Computed values

crystal; symmetry; case; method; remark; result
α-quartz GeO2; P3121; Al on Ge's site next to interstitial H, charge 0; r2SCAN meta-GGA; such values missed their lab check; "initial-state ΔBE(O 1s) vs. defect-free crystal (single atom at r = 0.9 Å from defect center) 1.40 eV; initial-state ΔBE(O 1s) vs. defect-free crystal (single atom at r = 1.9 Å from defect center) -1.10 eV; initial-state ΔBE(O 1s) vs. defect-free crystal (single atom at r = 2.4 Å from defect center) -1.09 eV; initial-state ΔBE(O 1s) vs. defect-free crystal (single atom at r = 2.6 Å from defect center) -1.07 eV; initial-state ΔBE(Ge 2p) vs. defect-free crystal (single atom at r = 2.6 Å from defect center) 0.57 eV; initial-state ΔBE(O 1s) vs. defect-free crystal (single atom at r = 3.0 Å from defect center) 0.37 eV"
Ta at the Σ9 (221)[1-10] symmetric tilt grain boundary in fcc Ir; -; one solute atom per 0.89 nm²; r2SCAN meta-GGA; only its sign was checked against measurements; "Rice-Wang change in work of separation per solute atom, solute at its most stable site on either fracture surface (negative if embrittling) -0.25 eV; change in ideal work of separation per area, solute in its most stable free-surface site on either side -0.05 J/m2"